DFT results

Calculations on Cs2NiO2 [I4/mmm] with r²SCAN yield a theoretical density of 4.51 g/cc, a decomposition energy (negative if stable) of -51 meV atom⁻¹ and a cohesion energy of 3.64 eV per atom.
Calculations on Bi₄As₂Se₃ [P3̄m1, trigonal] with rev-vdW-DF2 yield a theoretical density of 8.01 g/cc and a decomposition energy (negative if stable) of 26 meV atom⁻¹.
Calculations on La₂ZnO₄ [P4₂/ncm, tetragonal] with r²SCAN yield a theoretical density of 6.87 g/cc, a decomposition energy (negative if stable) of 55 meV atom⁻¹ and a cohesion energy of 6.00 eV per atom.
Calculations on MnSi₃₁B₁₆P₁₆ [C2, monoclinic] with r²SCAN yield a theoretical density of 2.71 g/cc, a decomposition energy (negative if stable) of 74 meV atom⁻¹ and a cohesion energy of 4.88 eV per atom.
When RhSi (B20, P213) is measured, the density is 8.5 g/cm³ (X-ray density). Calculations on rhodium monosilicide [P2₁/c, monoclinic] with r²SCAN yield a theoretical density of 8.24 g/cc, a decomposition energy (negative if stable) of 25 meV atom⁻¹, a cohesion energy of 5.86 eV per atom and a density of states at the Fermi level of 0.07 per eV per atom.
Calculations on GeSb₃Te₆ [P2₁/m, monoclinic] with r2SCAN+rVV10 yield a theoretical density of 6.10 g/cc, a decomposition energy (negative if stable) of 65 meV atom⁻¹, a cohesion energy of 2.80 eV per atom and a density of states at the Fermi level of 0.34 per eV per atom.
With HSEsol, we obtain for Ag8In8Te7Se8Br [C2] a theoretical density of 5.85 g/cc and a decomposition energy (negative if stable) of 54 meV atom⁻¹.
With r²SCAN, we obtain for Hf₆N [P3̄1c, trigonal] a theoretical density of 13.15 g/cc, a decomposition energy (negative if stable) of -11 meV atom⁻¹, a cohesion energy of 6.75 eV per atom and a density of states at the Fermi level of 0.65 per eV per atom.